First-principles data

TiSn2 (I4/mcm) by r2SCAN meta-GGA → density of states at the Fermi level 0.37 per eV per atom
PtGa5 (I4/mcm) by r2SCAN meta-GGA → density of states at the Fermi level 0.13 per eV per atom
CuZnP (C2) by r2SCAN meta-GGA → density of states at the Fermi level 0.015 per eV per atom
Zr3Cu2Al4 (C2/m) by r2SCAN meta-GGA → density of states at the Fermi level 0.45 per eV per atom
Ni2Ir (C2/m) by r2SCAN meta-GGA → density of states at the Fermi level 1.10 per eV per atom
SrCoB (P4/nmm) by r2SCAN+rVV10 → density of states at the Fermi level 0.22 per eV per atom
C8H7Cl4N2O2 (P21/m) by r2SCAN+rVV10 → density of states at the Fermi level 0.045 per eV per atom
Ba11In6O3 (I4/mcm) by r2SCAN meta-GGA → density of states at the Fermi level 0.66 per eV per atom
SrAg8In3 (R3m) by r2SCAN meta-GGA → density of states at the Fermi level 0.48 per eV per atom
TaNb2Rh (Ama2) by r2SCAN meta-GGA → density of states at the Fermi level 0.48 per eV per atom
C18H12AuS12 (P-1) by r2SCAN+rVV10 → density of states at the Fermi level 0.15 per eV per atom
LiMnIn4Se8 (R3m) by r2SCAN+rVV10 → density of states at the Fermi level 0.21 per eV per atom
MgNiIrSn (I-4m2) by r2SCAN meta-GGA → density of states at the Fermi level 0.34 per eV per atom
Zr3Ta2Ga3 (P63/mcm) by r2SCAN meta-GGA → density of states at the Fermi level 0.37 per eV per atom
La2Pd4InP3 (P-4m2) by r2SCAN meta-GGA → density of states at the Fermi level 0.30 per eV per atom
PdAl5 (I4/mcm) by r2SCAN meta-GGA → density of states at the Fermi level 0.20 per eV per atom